Simulation summary

- the gas-phase reaction Si(nBu)Cl3 → SiCl3 + nBu: ωB97M-V//PBE0-D3(BJ) bond dissociation enthalpy at 298 K 388.2 kJ/mol, Gibbs free energy change of the reaction at 298 K and 1 bar 329 kJ/mol, Gibbs free energy change of the reaction at 500 K and 1 bar 287 kJ/mol, Gibbs free energy change of the reaction at 700 K and 1 bar 244 kJ/mol
- the gas-phase reaction YCl3(NCMe) → YCl3 + MeCN, NCMe: acetonitrile: r2SCAN-D4//PBE0-D3(BJ) (remark: not checked against measurements) bond dissociation enthalpy at 298 K 127.9 kJ/mol
- gas-phase reaction AlMe3(PH3) → AlMe3 + PH3: PBE0-D3(BJ) (remark: this method missed its lab check) bond dissociation enthalpy at 298 K 47.6 kJ/mol, ΔS(298 K, 1 bar) for the reaction 142 J/(mol K)
- gas-phase reaction AlMe(NMe2)2 → AlMe(NMe2) + NMe2: r2SCAN-D4//PBE0-D3(BJ) (remark: not checked against measurements) bond dissociation enthalpy at 298 K 349.9 kJ/mol
- the gas-phase reaction IrCl(CO)2 → Ir(CO)2 + Cl: ωB97M-V//PBE0-D3(BJ) (remark: not checked against measurements; spin-orbit coupling is treated only roughly) bond dissociation enthalpy at 298 K 365.7 kJ/mol, Gibbs free energy change of the reaction at 298 K and 1 bar 330 kJ/mol, Gibbs free energy change of the reaction at 500 K and 1 bar 306 kJ/mol, Gibbs free energy change of the reaction at 700 K and 1 bar 281 kJ/mol
- the gas-phase reaction Sr(thd)2 → Sr(thd) + thd, thd: 2,2,6,6-tetramethyl-3,5-heptanedionato: ωB97M(2)//PBE0-D3(BJ) (remark: not checked against measurements) bond dissociation enthalpy at 298 K 491.4 kJ/mol
- gas-phase reaction BCl2(NHtBu) → BCl2 + NHtBu: ωB97M-V//PBE0-D3(BJ) (remark: not checked against measurements) bond dissociation enthalpy at 298 K 549.5 kJ/mol, Gibbs free energy change of the reaction at 298 K and 1 bar 490 kJ/mol, Gibbs free energy change of the reaction at 500 K and 1 bar 449 kJ/mol, Gibbs free energy change of the reaction at 700 K and 1 bar 408 kJ/mol
- gas-phase reaction Si(NCO)(NMe2)3 → Si(NMe2)3 + NCO: r2SCAN-D4//PBE0-D3(BJ) (remark: not checked against measurements) bond dissociation enthalpy at 298 K 503.9 kJ/mol
- the gas-phase reaction FeCl2 → FeCl + Cl: PBE0-D3(BJ) (remark: a ground state's spin is unsure) bond dissociation enthalpy at 298 K 470.2 kJ/mol, ΔS(298 K, 1 bar) for the reaction 124 J/(mol K)
- the gas-phase reaction PMe2(SiH3) → PMe2 + SiH3: CCSD(T)//PBE0-D3(BJ) bond dissociation enthalpy at 298 K 282.6 kJ/mol
- the gas-phase reaction TiCl3(OiPr) → TiCl3 + OiPr: CCSD(T)//PBE0-D3(BJ) (remark: not checked against measurements) bond dissociation enthalpy at 298 K 422.7 kJ/mol
- the gas-phase reaction InCl3(NH3) → InCl3 + NH3: ωB97M(2)//PBE0-D3(BJ) (remark: this method missed its lab check) bond dissociation enthalpy at 298 K 122.1 kJ/mol